Simulation summary

Calculations on Cd1 Mg4 O6 Sn1 (P-3m1) with HSE06@PBE yield a calculated smallest direct gap of 1.729 eV.

With r2SCAN+rVV10, we obtain for Ga1 In3 S1 Se3 (P3m1) (at a pressure of 1 GPa) a calculated smallest direct gap of 0.928 eV.